[GGA-PBE] orthorhombic zirconium orthosilicate (space group Cmmm, No. 65), fixed GeSiO4 cell: lowest zone-centre optic mode frequency (negative when imaginary) = -174.5 1/cm, average electronic part of the relative permittivity = 4.411 [measured: unstrained ZrSiO4 (phase not stated): electronic permittivity = 3.8 (refractive index squared)]
[GGA-PBE] trigonal AlBaSiH (space group P3m1, No. 156), (0001) plane strained biaxially by +1%: lowest zone-centre optic mode frequency (negative when imaginary) = 136.1 1/cm
[rigid-ion Morse (force field)] orthorhombic Zr2CaBaO6 (space group Amm2, No. 38): lowest zone-centre optic mode frequency (negative when imaginary) = -67.90 1/cm
[GGA-PBEsol] Ga2SeS, sheet: lowest zone-centre optic mode frequency (negative when imaginary) = 60.77 1/cm
[SevenNet-l3i5 (machine-learned potential)] rhombohedral VTi4CN4 (space group R3m, No. 160): lowest zone-centre optic mode frequency (negative when imaginary) = 110.8 1/cm
[PET-MAD-S 1.6 (machine-learned potential)] tetragonal In3Au3N2P2 (space group P4mm, No. 99): lowest zone-centre optic mode frequency (negative when imaginary) = -77.81 1/cm
[GGA-PBEsol] wurtzite aluminium nitride (space group P63mc, No. 186), +1% uniaxial strain parallel to [1-100]: lowest zone-centre optic mode frequency (negative when imaginary) = 235.3 1/cm, average electronic part of the relative permittivity = 4.573 [measured: unstrained AlN (P63mc): electronic permittivity = 4.6]
[GGA-PBEsol] cubic NiNa2F6 (space group Fm-3m, No. 225): lowest zone-centre optic mode frequency (negative when imaginary) = -97.30 1/cm